First-principles data

## ZrRu (B2) at Ru richness 0.1
PBE results
⟨γ⟩: 1.74 J m-2

## ZrN (B<sub>1</sub>) system at a degree of N richness of 0.5
Quantum ESPRESSO (PBE, unrelaxed) results
⟨γ⟩: 1.65 J m-2
{100} facet fraction: 100 %
average work function: 2.54 eV

## Ir3V (L12) at V richness 0.89
PBE results
⟨γ⟩: 2.69 J m-2
spread of the work function Φ: 422 meV

## L1_2-type compound Ir<sub>3</sub>Ta at a richness in tantalum of 0.5
Our DFT code (PBE, five facets) results
⟨γ⟩: 2.87 J m-2
share of the leading facets: 57.3 %
spread of the work function Φ: 409 meV

## NiAl (B<sub>2</sub>) system at a degree of Al richness of 0
Our DFT code (PBE, five facets) results
⟨γ⟩: 1.57 J m-2
share of the leading facets: 99.6 %
average surface stress τ<sub>avg</sub>: 2.97 N/m

## L1_2-type compound Au<sub>3</sub>Cu at a richness in copper of 0.2
Quantum ESPRESSO (PBE, unrelaxed) results
⟨γ⟩: 0.862 J m-2
share of the leading facets: 58.8 %
average work function: 4.91 eV

## TiOs (B<sub>2</sub>) system at a degree of Os richness of 0
Our DFT code (PBE, five facets) results
⟨γ⟩: 1.80 J m-2
share of the leading facets: 57.9 %
average surface stress τ<sub>avg</sub>: 1.46 N/m